Computed values

| formula | system | method | remark | result |
|---|---|---|---|---|
| hydroxylated m-ZrO2(-111) slab carrying 4.5 bridging OH per nm² | reaction O-H* + MoCl5 → O-MoCl4* + HCl at a full inhibitor layer of trimethoxy(propyl)silane (bound by Si(nPr)(OMe)3 + H* → SiC5H13O2* + CH4O; 2.3 per nm²), less one molecule per cell,, 1.33 nm² cell, gas at 10 Pa | transition-state theory on r²SCAN+rVV10 | not checked against measurements; other bonds change too; with estimated vibrations | log10 of the net turnover frequency in s⁻¹ at 250 °C, neglecting competing reactions 4.1; log10 of the net turnover frequency in s⁻¹ at 400 °C, neglecting competing reactions 4.1; log10 of the net turnover frequency in s⁻¹ at 550 °C, neglecting competing reactions 4.0 |
| a-Si3N4 with 4.3 NH2/nm² and 4.3 NH/nm² | reaction N-H* + Ir(MeCp)(chd) → N-Ir(chd)* + MeCpH (Ir(MeCp)(chd) = (1,3-cyclohexadiene)(methylcyclopentadienyl)iridium), 1.16 nm² cell, gas at 10 Pa | transition-state theory on r²SCAN+rVV10 | this method missed its lab check on sticking probabilities; a higher saddle may lie on the way; includes a surface proton's move; its edge-sharing tetrahedra may be unusually reactive; one patch of a glass that a learned potential made; the slab has a lower form | log kb (base 10, backward reaction, s⁻¹) at 250 °C 7.7 |
| bare Cu(100) | reaction Ru(EtCp)2 → C14H17Ru* + H* (by C-H scission; Ru(EtCp)2 = bis(ethylcyclopentadienyl)ruthenium), 1.01 nm² cell | optB88-vdW//r²SCAN+rVV10 | r2SCAN+rVV10 missed its lab check on barriers | ETS − E(separated reactants) 0.13 eV |
| non-crystalline SiO2 with 4.1 surface OH groups per square nanometer | H2O adsorbed on a full inhibitor layer of (dimethylamino)dimethyl(octyl)silane (bound by SiMe2(nOct)(NMe2) + H* → SiC10H23* + C2H7N; 2.8 per nm²), 1.45 nm² cell | transition-state theory on HSE06-D3(BJ)//r²SCAN+rVV10 | r2SCAN+rVV10 missed its lab check on layers' densities and losses; one patch of a glass that a learned potential made; the reference surface relaxed to a lower form; the slab has a lower form | log10 k_des (k_des in s⁻¹) for desorption of the intact molecule at 150 °C 12.6 |